[DFT-HSE06] SrSiO3 in Pna2_1, No. 33, (010) slab, 11.3 Å film: computed band gap = 5.31 eV
[r2SCAN+rVV10] Hf2TiN2 in C2/m, No. 12: density of states within about 0.4 eV of the Fermi level = 0.413 states/eV per atom
[DFT-PBEsol] TaPt2Si3, (010)-oriented film, about 9 Å thick (on the ordered crystal's own axes), with V for the outermost Ta: work function = 4.21 eV
[HSE12s+SOC] TaMoSe4 in Cm, sheet, 2 layers: computed smallest direct gap = 0.213 eV
[DFT-r2SCAN] CoCu3 in P-6m2, No. 187, (11-20) slab, 3.7 Å film: spin polarisation near the Fermi level = -43.18 %, largest spin moment on one atom = 2.069 μB
[SCAN+rVV10] cubic CrN, Ge atom occupying a Cr lattice site, 1 in 16 (remark: not the ground state): density of states within about 0.4 eV of the Fermi level = 0.102 states/eV per atom, spin polarisation near the Fermi level = -27.82 %, net spin moment of the cell = 44.23 μB, largest spin moment on one atom = 2.825 μB
[DFT-PBEsol] t-LaVO4, Na atom occupying a vanadium lattice site, 1 in 6 (remark: doubtful: two programs disagree under PBEsol): net spin moment of the cell = 2 μB, largest spin moment on one atom = 0.576 μB
[DFT-HSE06] Cd3STe2 in P3m1, No. 156: lattice constant a = 4.479 Å, lattice constant c = 11.01 Å, density = 5.423 g/cm³, mean distance to the nearest neighbour = 2.692 Å, shortest distance between two atoms = 2.544 Å
[rVV10] SrRh4P3 in P4/mmm, No. 123, neutral Sr vacancy, 32-atom cell: density of states within about 0.4 eV of the Fermi level = 0.387 states/eV per atom
[DFT-r2SCAN] RbBrF2 in R-3m, No. 166, (11-20) slab, 6.8 Å film: ionization energy = 6.15 eV
[DFT-r2SCAN] Co3NiSe7S in Cm, No. 8 (remark: doubtful: it includes the strain energy of another functional's geometry): formation energy = -0.32 eV per atom
[optPBE-vdW] Y4Sc3 in I4/mmm, No. 139, (101) slab, 3.4 Å film (remark: doubtful: it includes the strain energy of another functional's geometry): surface energy = 1.20 J/m²
[DFT-HSE06] Ba2NiSi3 in P-62m, Ge substituting for Si (site 1 of 2), 1 in 18: substitution energy = -0.11 eV
[DFT-r2SCAN] SrGeV2O8 in C2/m, No. 12, (100) slab, 4.2 Å film: electron affinity = 5.37 eV
[DFT (LDA)] Cd3Zn2S3Te2 in I-4m2, No. 119, (100) slab, 4.2 Å film: ionization energy = 5.35 eV
[DFT-HSE06] HgAl2SeTe3 in P1, No. 1, Sb atom occupying a Se lattice site, 1 in 5: substitution energy = 2.09 eV
[OFR2] Hf3NbC2Si2 in P3m1, No. 156, neutral antisite Hf on the Nb sublattice, 32-atom cell: density of states within about 0.4 eV of the Fermi level = 0.384 states/eV per atom
[PET-MAD-S 1.6 (machine-learned potential)] Y4ZnN3 in P6_3/mmc, No. 194, neutral Y vacancy (6-fold site), 48-atom cell, from the pure elements: formation energy = 4.22 eV
[DFT-PBEsol] AgRa2ReS5O in I4mm, No. 107: computed band gap = 0.00 eV
[r2SCAN+D4] 21R-SiC, S atom occupying a C lattice site (site 6 of 7), 4.76% S (remark: doubtful: the cell isn't fully relaxed): net spin moment of the cell = 0.250 μB, largest spin moment on one atom = 0.021 μB
[DFT-HSE06] ZrNi2Si2 in I4/mmm, No. 139, Nb atom occupying a Zr lattice site, 1 in 5: density of states within about 0.4 eV of the Fermi level = 0.398 states/eV per atom
[HISS] Zn5SSe2Te2 in Cm, (010) surface, 4.1 Å film: computed smallest direct gap = 3.773 eV
[DFT-HSE06] MgCd6Se3Te4 in R3m, No. 160: computed widest gap near the Fermi level = 1.162 eV, computed gap between filled and empty levels = 1.162 eV
[HSE06+D3(BJ)] NbSn3S8 in P2/m, No. 10, 2D slab, 1 layer: work function = 5.79 eV